{"formula": "β-calcium chromite", "case": "(001)-oriented surface, O termination above CaO", "xc": "r2SCAN+U", "surface energy σ [J/m2]": 1.8}
{"formula": "orthorhombic Sr3Al2Ge2", "sg": "No. 71", "case": "(013)-oriented surface, Sr termination above Al", "xc": "r2SCAN", "surface energy σ [J/m2]": 0.9}
{"formula": "monoclinic BaCrN3", "sg": "No. 11", "case": "(10-1)-oriented surface, N termination above Ba", "xc": "r2SCAN", "surface energy σ [J/m2]": 0.6}
{"formula": "tetragonal GaCrSnO6", "sg": "No. 102", "case": "(100)-oriented surface, 3 O termination above GaCrSn", "xc": "r2SCAN", "surface energy σ [J/m2]": 0.8}
{"formula": "orthorhombic PrCuSn2", "sg": "No. 63", "case": "(131)-oriented surface, Cu termination above Sn", "xc": "r2SCAN", "surface energy σ [J/m2]": 0.7}
{"formula": "Bi2Te3-type diindium tritelluride", "case": "(10-11)-oriented surface, Te termination above In and Te", "xc": "r2SCAN+rVV10", "surface energy σ [J/m2]": 0.4}
{"formula": "Ca2LaAg2Al7", "sg": "R-3m", "case": "(10-11) surface, ending in half a plane of La over Al", "xc": "r2SCAN", "surface energy σ [J/m2]": 1.1}
{"formula": "hexagonal Ba3N", "sg": "No. 193", "case": "(10-10)-oriented surface, Ba termination above BaN", "xc": "r2SCAN+rVV10", "surface energy σ [J/m2]": 0.3}
{"formula": "trigonal NiRh3Ga2", "sg": "No. 164", "case": "(10-10)-oriented surface, half a plane of NiRh termination above RhGa", "xc": "r2SCAN", "surface energy σ [J/m2]": 2.1}
{"formula": "monoclinic YCo3O6", "sg": "No. 12", "case": "(10-1)-oriented surface, 3 O termination above YCo3", "xc": "r2SCAN+U", "surface energy σ [J/m2]": 1.5}
{"formula": "Ca2LuRuO6", "sg": "P21/c", "case": "(10-1) surface, ending in O over O, O and Ca", "xc": "r2SCAN", "surface energy σ [J/m2]": 1.4}
{"formula": "orthorhombic WCoB", "sg": "No. 62", "case": "(210)-oriented surface, B termination above W", "xc": "r2SCAN", "surface energy σ [J/m2]": 3.4}
{"formula": "orthorhombic SmRhZn", "sg": "No. 62", "case": "(100)-oriented surface, Sm termination above Zn", "xc": "r2SCAN", "surface energy σ [J/m2]": 1.3}
{"formula": "orthorhombic cesium lead tribromide", "sg": "No. 62", "case": "(001)-oriented surface, half a plane of Br termination above Pb", "xc": "r2SCAN+rVV10", "surface energy σ [J/m2]": 0.2}
{"formula": "orthorhombic Y2ZnS4", "sg": "No. 62", "case": "(110)-oriented surface, 2 S termination above ZnS2", "xc": "r2SCAN", "surface energy σ [J/m2]": 0.8}
{"formula": "RbAlF4", "sg": "P4/mbm", "case": "(100) surface, ending in F over RbAlF2", "xc": "r2SCAN", "surface energy σ [J/m2]": 0.5}